DFT results

DFT-HSE06 predicts that Sn on Si's site next to interstitial Cu in diamond cubic Si (Fd-3m) (charge 0, spin 1/2, about C2v symmetry, nucleus: Si with 4 Si at 2.34 to 2.36 Å, 4.77 Å from the atom with the most spin, mean of 2 alike) (remark: probably depends on the cell's size; the isotropic part lacks core polarization) has an isotropic ²⁹Si hyperfine coupling a of -52.9 MHz and an axial ²⁹Si hyperfine coupling b (A∥ = a + 2b) of -1.50 MHz.
r²SCAN on HSE06 geometries gives a pair made of the silicon vacancy and a substitutional sulfur impurity at the carbon site in 4H-carborundum (P6_3mc) (4H polytype, charge -1, spin 1/2, on the hexagonal site of C and the quasi-cubic site of Si, about C1 symmetry, nucleus: Si with 4 C at 1.84 to 1.91 Å, 1.84 Å from the atom with the most spin) (remark: the isotropic part lacks core polarization) an isotropic ²⁹Si hyperfine coupling a of 33.6 MHz and an axial ²⁹Si hyperfine coupling b (A∥ = a + 2b) of 0.54 MHz.